Simulation summary

| Compound | System | Theory | Remark | Result |
|---|---|---|---|---|
| clean InAs (110) | reaction Mg (adatom) + In (top layer) → Mg (top layer) + In (adatom) (an adatom's exchange into the top layer), in-plane supercell area 1.57 nm² | r²SCAN+rVV10 | not checked against measurements | energy change of the reaction -0.71 eV |
| AlH2* → AlH* + H* on Ru(0001) | - | rev-vdW-DF2 | this method puts whole depositions too far uphill | energy of reaction with all species adsorbed separately -0.13 eV |
| Si(100)(2×1)-F, one F atop each dimer atom | etch step (*Si)2(*SiF)SiF + F2(g) → (*Si)2SiF2 + *SiF2 (F2 breaking the Si-Si dimer bond), 1.18 nm² slab cell | HSE06-D3(BJ)//r²SCAN+rVV10 | not checked against measurements | energy change from the separated reactants to the product -8.24 eV |
| clean (001) facet of m-HfO2 | etch step SF4(g) → F (on 1 Hf) + F (on 2 Hf) + SF2 (on 1 O) (SF4 breaking its S-F bond), 1.06 nm² slab cell | HSE06-D3(BJ)//r²SCAN+rVV10 | not checked against measurements; the surface is metastable, as it has a lower form | energy change from the separated reactants to the product -4.93 eV |
| SiH2Cl* → SiH2* + Cl* on Mo(111) | - | r²SCAN+rVV10//rev-vdW-DF2 | not checked against measurements | energy of reaction with all species adsorbed separately -0.85 eV |
| AlClF2* → AlClF* + F* on Al/Rh-terminated RhAl(110) | - | r²SCAN+rVV10//rev-vdW-DF2 | this method puts whole depositions too far uphill | energy of reaction with all species adsorbed separately 0.62 eV |
| silicon-rich amorphous SiN:H containing 13 at.% hydrogen (modeled as Si52N56H16) | reaction Si-H + H2O → Si-OH + H2 of one molecule with one Si-H bond, mean from a sample of 3 typical bonds | r²SCAN+rVV10 | this method missed its lab check on reaction energies; the glass is a bond-switching model | E(reacted glass) + E(gas-phase by-product) − E(pristine glass) − E(gas-phase reactant) -1.09 eV |
| clean Cu(111) surface | reaction FC6H4NH2 → C6H5FN* + H* (by C-H scission), in-plane cell area 0.88 nm² | RPBE//r²SCAN+rVV10 | not checked against measurements | adsorbed-product state energy with respect to the isolated reactants 1.25 eV |
| CCHCHCHCHC(a) → CCHCHCHCC(a) + H(a) on the Ir(111) surface with a preadsorbed oxygen density of 5.8 atoms/nm² | slab cell with a surface area of 1.03 nm² | RPBE//rev-vdW-DF2 | not checked against measurements | energy of reaction with all species adsorbed separately 0.59 eV |
| CH2CCH2* → CH2C* + CH2* step on the Si-terminated IrSi(011) surface, indexed with b < a < c | - | r²SCAN+rVV10//rev-vdW-DF2 | not checked against measurements | energy of reaction with all species adsorbed separately 0.49 eV |
| scission of surface-bound CH3C(O)NC into surface-bound CH3 and CNCO on Co(0001) | - | rev-vdW-DF2 | not checked against measurements | energy of reaction with all species adsorbed separately 0.66 eV |
| the reaction SiH3N(CH3)2* → N(CH3)2* + SiH3* on Ru/Si-terminated CsCl-type RuSi(110) | - | optB88-vdW//rev-vdW-DF2 | not checked against measurements | energy of reaction with all species adsorbed separately 0.55 eV |